Calculated properties

Compound & Space group & Case & Method & Result \\
\hline
AgIn2SbTe2 & Cmc21 & (110) surface, 13.7 Å film & DFT-HSE06 & electron affinity 3.9 eV \\
Ga4AlAs5 & Cm & - & DFT-PBEsol & orientationally averaged effective hole mass (harmonic average) 0.100 m_0 \\
GaMg₆Sn & P4/mmm & neutral gallium-on-magnesium antisite defect (next to 8 Mg and 4 Sn), cell size N_atoms = 32 & DFT-HSE06 & mean density of states in a window of roughly ±0.4 eV centred on EF 0.326 states/eV per atom \\
AuCu₂ & P6₃/mmc & neutral vacant copper site (6-fold site), cell size N_atoms = 36 & DFT-r2SCAN & largest displacement of a host atom 0.137 Å \\